Calculated properties

We ran GGA-PBEsol on CsMgSb in P4/nmm (remark: doubtful) and found that its low-frequency dielectric constant is 12.6. We ran AM05 on Cd2LaCaSi2 in Imm2 (remark: doubtful: it relaxed to a cell whose proportions differ from the given one's by over 8%) and found that its electronic density of states near the Fermi level (within about 0.4 eV) is 0.455 states/eV per atom and its alloy formation enthalpy from the P63/mmc parent compounds LaCdSi and CaCdSi is 18.57 meV per atom. We ran GGA-PBEsol on AlGaCuNi in F-43m and found that its elastic tensor component C44 is 100.7 GPa, its free-carrier plasma energy averaged over all directions is 7.396 eV, its orientation-averaged ρλ product is 9.462 10⁻¹⁶ Ω m² and its Poisson's ratio from the Hill-averaged bulk and shear moduli is 0.359. When Hf2CB in I41/amd (same cell size and shape as Hf2CN) is calculated with GGA-PBEsol, the bulk resistivity at room temperature is 6.0 μΩ cm.